DFT results

Q: What does rSCAN give for Hf3Si3N8 (space group Pm) (remark: doubtful: it includes the strain energy of another functional's geometry)?
A: The ΔEf is -1.3 eV atom⁻¹.